Formula & Symmetry & Case & Method & Theoretical widest band gap in the vicinity of the Fermi level [eV] & Theoretical energy separation between the highest filled and lowest empty states [eV] \\
\hline
UI2O8 & P21/c & S substituting for O (site 2 of 4), 1 in 32 & r2SCAN & 1.718 & 1.718 \\